First-principles data

BaPt$_2$As$_2$ (103) surface in P4/nmm, no. 129 by DFT (r2SCAN) -> work function 3.7 eV
Mn$_2$Al$_{13}$ (01$\bar{1}$) surface in P$\bar{1}$, no. 2 by DFT (r2SCAN) -> work function 4.2 eV
MgTaN$_2$ (100) surface in I4$_1$/amd, no. 141 by DFT (r2SCAN) -> work function 2.2 eV
ordered CoGa$_{0.5}$Al$_{0.5}$ (001) surface in P4/mmm, no. 123 by DFT (r2SCAN) -> work function 4.5 eV
Y3Ru in Pnma, (010) surface by DFT (r2SCAN) -> work function 2.7 eV
FeGaGe (010) surface in Fddd, no. 70 by DFT (r2SCAN) -> work function 4.4 eV
Ta$_5$Ga$_2$C$_3$ (01$\bar{1}$8) surface in R$\bar{3}$m, no. 166 by DFT (r2SCAN) -> work function 3.9 eV
HfMn2Ga5 in I4/mmm, (101) surface by DFT (r2SCAN) -> work function 4.4 eV
Ti$_2$NbSi (041) surface in Cmcm, no. 63 by DFT (r2SCAN) -> work function 3.9 eV
YPtCu in Pnma, (101) surface by DFT (r2SCAN) -> work function 4.0 eV
ThSi in Pnma, (102) surface by DFT (r2SCAN) -> work function 3.5 eV
Sr$_5$FeMo$_4$O$_{15}$ (001) surface in C2/m, no. 12 by DFT (r2SCAN) -> work function 3.3 eV
Y3Zr2N4 in P-3m1, (0001) surface by DFT (r2SCAN) -> work function 3.5 eV
MnFe (001) surface in Pmma, no. 51 by DFT (r2SCAN) -> work function 4.1 eV
L21 Co$_2$NbAl (110) surface by DFT (r2SCAN) -> work function 4.5 eV
Sc$_3$Au$_4$Zn$_2$ (112) surface in I4/mmm, no. 139 by DFT (r2SCAN) -> work function 3.8 eV
CaB4 in P4/mbm, (211) surface by DFT (r2SCAN) -> work function 4.0 eV
Sc$_4$NiAu$_3$ (111) surface in P4/mmm, no. 123, ISPIN = 1 by DFT (r2SCAN) -> work function 3.4 eV
TmMn$_4$Si$_2$ (100) surface in P4$_2$/mnm, no. 136 by DFT (r2SCAN) -> work function 3.6 eV
Ca$_5$Cu$_6$O$_{12}$ (120) surface in P2/c, no. 13 by DFT (r2SCAN) -> work function 4.2 eV
Sc$_5$MgCo$_4$ (01$\bar{1}$5) surface in R$\bar{3}$m, no. 166 by DFT (r2SCAN) -> work function 3.0 eV
Pt$_3$Te$_2$ (10$\bar{1}$1) surface in R32, no. 155 by r²SCAN+rVV10 -> work function 4.6 eV
HfZrC (110) surface in Imma, no. 74 by DFT-PBEsol -> work function 3.7 eV
VO2 in C2, (001) surface by DFT (r2SCAN) -> work function 5.1 eV [experiment: VO2 (P21/c): work function 4.81 eV]